{"formula": "CsCl-type TiIr", "xc": "RPA@r2SCAN", "ΔHf [eV atom⁻¹]": -0.78}
{"formula": "HfTiMoCu", "sg": "P4mm, No. 99", "xc": "rSCAN", "remark": "doubtful: it includes the strain energy of another functional's geometry", "ΔHf [eV atom⁻¹]": -0.12}
{"formula": "LaSnO", "sg": "P4/nmm, No. 129", "xc": "HSE06 hybrid DFT", "ΔHf [eV atom⁻¹]": -2.27}
{"formula": "Cu2Zn3", "sg": "R-3m, No. 166", "xc": "HSE06 hybrid DFT", "ΔHf [eV atom⁻¹]": -0.10, "experimental value": "Cu2Zn3 (phase not stated): formation enthalpy -16 kcal/mol (298 K)"}
{"formula": "LaRhSn3", "sg": "I4mm, No. 107", "xc": "rMS-RPBEl", "ΔHf [eV atom⁻¹]": -0.73}
{"formula": "HgCd3S4", "sg": "R3m, No. 160", "xc": "r2SCAN meta-GGA", "ΔHf [eV atom⁻¹]": -0.67}
{"formula": "Sc2BiAsO6", "sg": "R3m, No. 160", "xc": "optB88-vdW", "ΔHf [eV atom⁻¹]": -2.59}
{"formula": "LaPdNiZn", "sg": "R3m, No. 160", "xc": "DFT-LDA", "ΔHf [eV atom⁻¹]": -0.52}
{"formula": "Al2BPAs2", "sg": "P3m1, No. 156", "xc": "DFT (PBEsol)", "ΔHf [eV atom⁻¹]": -0.08}
{"formula": "Pb3GeTe8", "sg": "P422, No. 89", "xc": "DFT (PBEsol)", "ΔHf [eV atom⁻¹]": -0.13}
{"formula": "Ti4InSiC2", "sg": "P-6m2, No. 187", "xc": "PET-OMat-S (machine-learned potential)", "ΔHf [eV atom⁻¹]": -0.76}
{"formula": "Hg3STe2", "sg": "Cmc21", "xc": "PET-MAD-S 1.6 (machine-learned potential)", "ΔHf [eV atom⁻¹]": -0.20}
{"formula": "Ag2CdSnTe4", "sg": "I-42m, No. 121", "xc": "r2SCAN meta-GGA", "ΔHf [eV atom⁻¹]": -0.27}
{"formula": "ScYTa2O8", "sg": "P2", "xc": "r2SCAN+rVV10", "ΔHf [eV atom⁻¹]": -3.56}
{"formula": "YScAu2Ga2", "sg": "P-3m1, No. 164", "xc": "HSE06 hybrid DFT", "remark": "doubtful: it includes the strain energy of another functional's geometry", "ΔHf [eV atom⁻¹]": -0.86}
{"formula": "Cs2La2SSe3", "sg": "P3m1, No. 156", "xc": "DFT (PBEsol)", "ΔHf [eV atom⁻¹]": -1.82}
{"formula": "GeSn2S3Se3", "sg": "R3, No. 146", "xc": "rVV10", "ΔHf [eV atom⁻¹]": -0.30}
{"formula": "PtPdAgIn", "sg": "Pmmm", "xc": "vdW-DF2", "ΔHf [eV atom⁻¹]": -0.27}
{"formula": "K2ZnCdSTe2", "sg": "Cm, No. 8", "xc": "DFT-LDA", "ΔHf [eV atom⁻¹]": -0.82}
{"formula": "MgCdVO4", "sg": "Cm, No. 8", "xc": "DFT-LDA", "ΔHf [eV atom⁻¹]": -2.29}
{"formula": "Cu2CrS4", "sg": "P-42m", "xc": "DFT-LDA", "ΔHf [eV atom⁻¹]": -0.48}
{"formula": "MnAu2", "sg": "I4/mmm, No. 139", "xc": "SCAN+rVV10", "ΔHf [eV atom⁻¹]": -0.38}
{"formula": "Sc2InAlN4", "sg": "R3m, No. 160", "xc": "MACE-MPA-0 (machine-learned potential)", "ΔHf [eV atom⁻¹]": -1.15}
{"formula": "ScAgZnAl", "sg": "F-43m, No. 216", "xc": "PET-OMAD-S (machine-learned potential)", "ΔHf [eV atom⁻¹]": -0.36}
{"formula": "CsInI2", "sg": "R-3m, No. 166", "xc": "DFT-LDA", "ΔHf [eV atom⁻¹]": -1.26}
{"formula": "TaCr2N", "sg": "Cmmm", "xc": "MS1", "ΔHf [eV atom⁻¹]": -0.18}
{"formula": "MgAg2SnSe4", "sg": "I-4, No. 82", "xc": "DFT-LDA", "ΔHf [eV atom⁻¹]": -0.44}
{"formula": "LiAgO2", "sg": "C2/m, No. 12", "xc": "SCAN", "ΔHf [eV atom⁻¹]": -0.96}
{"formula": "Sc2BAlN4", "sg": "P3m1, No. 156", "xc": "LDA+SOC", "ΔHf [eV atom⁻¹]": -1.35}
{"formula": "CaAu2AgZn2", "sg": "P-3m1", "xc": "BEEF-vdW", "ΔHf [eV atom⁻¹]": -0.41}
{"formula": "SnGe3", "sg": "Imm2", "xc": "PET-OMat-S (machine-learned potential)", "ΔHf [eV atom⁻¹]": 0.05}
{"formula": "Ba2SrCa3As6", "sg": "R32, No. 155", "xc": "BEEF-vdW", "ΔHf [eV atom⁻¹]": -1.10}